First-principles data

RuCo2Zr3 (P4/mmm, #123)
functional: r²SCAN
ρ × λ (worst axis): 18.5 ×10⁻¹⁶ Ω m²
spin polarization of the current: 15 %

ZrNi4B (P6/mmm)
functional: r²SCAN
volume-normalised absorption cross-section of a small spherical particle in water over 400–700 nm: 17 μm²/μm³
volume-normalised absorption cross-section of a small spherical particle in water over 700–1350 nm: 3.5 μm²/μm³

Ir2NiSc3 (Cmmm, #65)
functional: r²SCAN
stiffness coefficient c11: 259 GPa
stiffness coefficient c12: 101 GPa
stiffness coefficient c13: 109 GPa
stiffness coefficient c22: 252 GPa
stiffness coefficient c23: 106 GPa
stiffness coefficient c33: 257 GPa

FeGeF4 (C2/c, #15)
functional: r2SCAN+U+rVV10 shifted to the HSE06 gap
photon energy hν at the 1 per micron onset of direct absorption: 4.05 eV
computed absorption onset relative to the band gap: 0.43 eV
photon energy hν at the 10 per micron onset of direct absorption: 4.49 eV
α at 589 nm (direct transitions only): 0.00 per μm
limiting efficiency of a 0.5-micrometre-thick solar cell based on the direct absorption spectrum: 0.1 %

BaPd2Si4 (I4/mmm)
functional: r²SCAN
Re ε_r at 633 nm wavelength: -8.6
imaginary part of the relative permittivity at 633 nm: 14

GaIr2YB (Cmcm, #63)
functional: r²SCAN
ε_2 at 0.5 eV excluding the intraband (Drude) term: 55
ε_2 at 0.75 eV excluding the intraband (Drude) term: 34
ε_2 at 1 eV excluding the intraband (Drude) term: 19
ε_2 at 1.25 eV excluding the intraband (Drude) term: 19
ε_2 at 1.5 eV excluding the intraband (Drude) term: 24
ε_2 at 2 eV excluding the intraband (Drude) term: 16

Na2SrCdF6 (P21/c)
functional: r²SCAN
electron effective mass for density of states calculations: 0.58 m_e
conduction-band effective DOS at 300 K: 1.1e+19 per cm³
energy offset of the second conduction band from the first: 1.58 eV
m_h: 5.0 m_e
density-of-states mass m_d* for holes: 13 m_e
N_v at 300 K: 1.2e+21 per cm³

CoNiAc2O6 (R-3, #148)
functional: r2SCAN+U
hole effective mass in the ab plane: 0.52 m_e
m*_h,∥c: 0.50 m_e

Au2HgCl8 (C2/c, #15)
functional: r2SCAN+rVV10
computed smallest valence-to-conduction band separation at the same k-point: 1.72 eV
computed band gap including spin-orbit coupling: 1.67 eV

FeF3·9H2O (R3, #146)
functional: r2SCAN+U+rVV10
V/N: 9 A^3/atom

Cr3Ta3N (Fd-3m, #227)
functional: r²SCAN
stiffness coefficient c11: 462 GPa
stiffness coefficient c12: 154 GPa
stiffness coefficient c44: 133 GPa

Sn2Al3AgSc3 (P-62m, #189)
functional: r²SCAN
mean atoms-in-molecules (AIM) basin volume for Sc: 12.7 Å3
mean atoms-in-molecules (AIM) basin volume for Ag: 29.1 Å3
mean atoms-in-molecules (AIM) basin volume for Al: 14.4 Å3
mean atoms-in-molecules (AIM) basin volume for Sn: 35.4 Å3

Cs3RbCa2F9 (P-3m1)
functional: r²SCAN
Cs 5p orbital occupancy per atom: 5.9
Cs 5p-band center vs. E_F (occupied states): -4.78 eV
Rb 4p orbital occupancy per atom: 5.9
Rb 4p-band center vs. E_F (occupied states): -6.50 eV
F 2p orbital occupancy per atom: 5.7
F 2p-band center vs. E_F (occupied states): -0.72 eV

ZnRu5Sc2B2 (P4/mbm, #127)
functional: r²SCAN
volume-normalised absorption cross-section of a small spherical particle in water over 400–700 nm: 15 μm²/μm³
volume-normalised absorption cross-section of a small spherical particle in water over 700–1350 nm: 5.4 μm²/μm³

CuAu-ordered GaAlN2 (P-4m2)
functional: GW (G0W0@r2SCAN)
computed band gap E_g: 4.7 eV

Pd2Y2La (P4/mbm, #127)
functional: r²SCAN
volume-normalised absorption cross-section of a small spherical particle in water over 400–700 nm: 22 μm²/μm³
volume-normalised absorption cross-section of a small spherical particle in water over 700–1350 nm: 5.4 μm²/μm³